Calculations on subsurface interstitial F under the Si-terminated IrSi(011) surface (axes b < a < c, 1.3 F atoms/nm², most stable site up to 2.15 Å deep) with r2SCAN+rVV10 on rescaled rev-vdW-DF2 geometries (remark: the same calculation in rev-vdW-DF2 missed its lab check on pure metals; a host atom moved far off its site) yield an absorption energy of fluorine with respect to gaseous HF minus half a molecule of H$_{2}$ (negative values are exothermic) of 2.37 eV and an energy relative to the F adatom of 4.20 eV. With BEEF-vdW on rescaled rev-vdW-DF2 geometries, we obtain for Cl at a subsurface interstitial site of the Co/Si-terminated CoSi$_{2}$(110) surface (1.2 × 10¹⁴ Cl atoms/cm², most stable position down to a depth of 2.15 Å) (remark: the same calculation in rev-vdW-DF2 missed its lab check on pure metals; metastable, as a structure with a displaced host atom lies over 1 eV lower) an absorption energy of chlorine with respect to gaseous HCl minus half a molecule of H$_{2}$ (negative values are exothermic) of 5.52 eV and an energy relative to the Cl adatom of 6.47 eV. With RPBE on rescaled rev-vdW-DF2 geometries, we obtain for atomic chlorine incorporated interstitially just below the Si-terminated (110) facet of Mo$_{3}$Si (Cl areal density 1.5 nm⁻², energetically preferred site between 2.15 and 4.3 Å deep) (remark: the same calculation in rev-vdW-DF2 missed its lab check on pure metals) an absorption energy of chlorine with respect to gaseous HCl minus half a molecule of H$_{2}$ (negative values are exothermic) of 7.77 eV and an energy relative to the Cl adatom of 8.38 eV. Calculations on subsurface fluorine occupying an interstitial position in Nb(110) (1.6 × 10¹⁴ F atoms/cm², most stable position down to a depth of 2.15 Å) with rev-vdW-DF2 (remark: this method missed its lab check on pure metals) yield an absorption energy of fluorine with respect to gaseous HF minus half a molecule of H$_{2}$ (negative values are exothermic) of 1.65 eV and an energy relative to the F adatom of 3.70 eV. With r2SCAN+rVV10 on rescaled rev-vdW-DF2 geometries, we obtain for subsurface nitrogen occupying an interstitial position in Ru(10-11) (N areal density 1.5 nm⁻², energetically preferred site between 2.15 and 4.3 Å deep) (remark: the same calculation in rev-vdW-DF2 missed its lab check on pure metals) an energy change on absorbing one nitrogen atom from NH$_{3}$ gas, leaving 3/2 H$_{2}$ in the gas phase (negative if energy is released) of 2.58 eV and an energy relative to the N adatom of 2.87 eV. Calculations on B at a subsurface interstitial site of the Al/Co-terminated CoAl(110) surface (B areal density 1.5 nm⁻², energetically preferred site between 2.15 and 4.3 Å deep) with rev-vdW-DF2 (remark: this method missed its lab check on pure metals; a whole plane shifted sideways, so it may depend on the slab's size) yield an energy change on absorbing one boron atom from BH$_{3}$ gas, leaving 3/2 H$_{2}$ in the gas phase (negative if energy is released) of 1.43 eV and an energy relative to the B adatom of 2.39 eV. With rev-vdW-DF2, we obtain for B at a subsurface interstitial site of Si-terminated tetragonal WSi$_{2}$(112) (1.2 × 10¹⁴ B atoms/cm², most stable position down to a depth of 2.15 Å) (remark: this method missed its lab check on pure metals) an energy change on absorbing one boron atom from BH$_{3}$ gas, leaving 3/2 H$_{2}$ in the gas phase (negative if energy is released) of -0.46 eV. With rev-vdW-DF2, we obtain for H at a subsurface interstitial site of the Al/Ru-terminated RuAl(110) surface (1.3 × 10¹⁴ H atoms/cm², most stable position down to a depth of 2.15 Å) (remark: this method missed its lab check on pure metals) a H solution energy relative to half a gas-phase H$_{2}$ molecule (negative if exothermic) of 0.34 eV and an energy relative to the H adatom of 1.01 eV.